Computed values

Crystal  Symmetry  System  Method  Remark  Result
ZrMg4N4  P-1  N vacancy (VN), atomic position 2i: 0.02, 0.32, 0.88  r2SCAN with HSE06 band edges  further charges may be stable  transition level above valence band (+3/+2) 1.14 eV; transition level below conduction band (+3/+2) 1.27 eV; transition level above valence band (+2/+1) 1.26 eV; transition level below conduction band (+2/+1) 1.15 eV; transition level above valence band (+1/0) 2.38 eV; transition level below conduction band (+1/0) 0.03 eV
MgTi2P3O12  R-3c  (10-14) slab, top layer O, then TiO  r²SCAN  -  theoretical gap at face 0.24 eV
ZnDyCsSe3  Cmcm  (130) slab, top layer Zn, then Cs, from the bulk band edges  HSE06  4f levels left out  electron affinity 2.21 eV
CuPdSbS3  P212121  N on S's site, site 4a at 0.22 0.13 0.91, in the growth that favours it most  r2SCAN with HSE06 band edges  -  formation energy with Fermi level at valence band top (charge +1) 3.57 eV; formation energy with Fermi level at valence band top (charge 0) 3.48 eV; formation energy with Fermi level at valence band top (charge -1) 3.50 eV
Fe11Si5  Pm-3m  (110) surface, ending in Fe5Si3 over Fe6Si2  r²SCAN  -  work function 4.68 eV
low quartz (silicon dioxide)  -  Mg-Hf pair (MgSi–HfSi)  HSE06  the host may rearrange around Hf_Si–Mg_Si(0)  transition level above valence band (0/-1) 3.57 eV; transition level below conduction band (0/-1) 4.21 eV
trisilver tetroxide (Ag3O4)  P21/c  (010) slab, top layer O, then Ag and O and, on the other side, top layer Ag, then O and O  r²SCAN  -  mean surface energy 1.02 J/m²; mean tensile surface stress averaged over directions 1.8 N/m
ZnMg2Se2S  Cmc21  S vacancy (VS), in the growth regime where the defect forms most readily  r2SCAN with HSE06 band edges  -  formation energy with Fermi level at valence band top (charge +2) -1.23 eV; formation energy with Fermi level at valence band top (charge +1) 0.67 eV; formation energy with Fermi level at valence band top (charge 0) 2.23 eV; formation energy with Fermi level at valence band top (charge -1) 5.57 eV; formation energy with Fermi level at valence band top (charge -2) 9.14 eV
Mg4MnTe4Se  I-4  (110) surface, ending in half a plane of Mg over Te, from the bulk band edges  HSE06  -  electron affinity 3.13 eV
thortveitite-type manganese(II) pyroarsenate  -  (001) slab, top layer half a plane of Mn, then 2 O, from the bulk band edges  HSE06  -  electron affinity 3.68 eV
Zn2TeSe  Cm  (30-1) slab, top layer ZnTeSe (out of Zn3Te2Se2), then Zn, from the bulk band edges  r2SCAN+rVV10  -  ionization energy 5.53 eV
InBiSe3  R3m  H interstitial defect (H_i), in the growth regime where the defect forms most readily  r2SCAN+rVV10 with HSE06 band edges  -  formation energy with Fermi level in mid gap 1.11 eV
C22H24O16Sm2  P-1  -  r2SCAN+rVV10  4f levels left out  exfoliation energy 22.6 meV/Å²; exfoliation energy 24 meV/atom; exfoliation energy without relaxing the layer 37.8 meV/Å²; layer ionisation energy 6.45 eV; layer electron affinity 2.47 eV
indium gallium zinc oxide (InGaZnO4)  P2/m  vacancy-N pair (VZn–NO), ordered alloy structure  HSE06  the host may rearrange around N_O–v_Zn(+5); N_O–v_Zn(+5) may not be converged; N_O–v_Zn can rearrange into a lower defect  net spin moment (charge +5) 0 μB
CdBeS2  Pmc21  (110) surface, ending in CdBeS over S  r²SCAN  -  surface energy 0.40 J/m2
Si2(CN2)N2  Aea2  P on N's site, site 8b at 0.03 0.09 0.06  r2SCAN with HSE06 band edges  further charges may be stable  transition level above valence band (+2/+1) 0.86 eV; transition level below conduction band (+2/+1) 4.92 eV; transition level above valence band (+1/0) 1.18 eV; transition level below conduction band (+1/0) 4.59 eV